crystal; symmetry; system; theory; remark; result
diamond cubic Si; Fd-3m; N on Si's site next to interstitial Ni, net spin 0 μB at charge +1 and 1 μB at charge 0, in a metastable form at charge 0; HSE06; "a lower electronic state was found; such energies were too low in their lab check"; "vertical photoluminescence energy for electron capture at charge +1 0.50 eV; vertical absorption energy for exciting an electron from the defect at charge 0 to the conduction band 1.09 eV; vertical emission energy for radiative capture of a hole by the defect in charge state 0 0.05 eV; vertical absorption energy for exciting a valence band electron to the defect at charge +1 0.64 eV"
α-Al2O3; No. 167; oxygen vacancy complexed with a carbon-on-oxygen substitution, total magnetization (μB): 0 for q = +2, 1 for q = +1, metastable minimum for q = +2; HSE06; "a lower electronic state was found; such energies were too low in their lab check"; "vertical photoluminescence energy for electron capture at charge +2 2.14 eV; vertical absorption energy for exciting an electron from the defect at charge +1 to the conduction band 6.90 eV; vertical emission energy for radiative capture of a hole by the defect in charge state +1 1.21 eV; vertical absorption energy for exciting a valence band electron to the defect at charge +2 5.98 eV"
zinc-blende ZnSe; -; germanium-on-zinc substitution, spin-polarized, total moment 1 μB at charge state +1 and 0 μB at charge state 0; DD-r2SCAN; such values missed their lab check; "vertical photoluminescence energy for electron capture at charge +1 0.88 eV; vertical absorption energy for exciting an electron from the defect at charge 0 to the conduction band 1.77 eV; vertical emission energy for radiative capture of a hole by the defect in charge state 0 1.04 eV; vertical absorption energy for exciting a valence band electron to the defect at charge +1 1.93 eV"
ordered Hf0.5Zr0.5O2; No. 7; oxygen vacancy complexed with a silicon-on-hafnium substitution, O site, CN = 2 Hf + 1 Zr, ⟨d⟩ = 2.11 Å, M = 1 μB (q = +1) and 0 μB (q = 0), metastable geometry for q = +1; DD-r2SCAN; "it has rearranged away from the named sites; one charge is never the lowest (negative U); the host also self-traps holes; such values missed their lab check"; "vertical emission energy for radiative capture of a hole by the defect in charge state 0 1.75 eV; vertical absorption energy for exciting a valence band electron to the defect at charge +1 4.73 eV"